Computed values

r²SCAN+D3(BJ) predicts that InAlS2Se (Cmc21) has a volume of 23.3 A^3/atom. DFT-r2SCAN gives the (010) surface of MgZnO2 (Pmc21) (5.6 Å film) a surface energy of 1.38 J/m2. DFT-r2SCAN gives a neutral H interstitial in tetragonal PdO (32-atom cell, O-rich) an energy of formation of 0.38 eV. MN15-L predicts that Ti3Mo (Fm-3m, no. 225) (remark: doubtful) has a density of states within about 0.4 eV of the Fermi energy of 0.768 states/eV per atom, a spin polarization near the Fermi level of 18.57 % and a largest single-site spin moment (m_max) of 1.453 μB.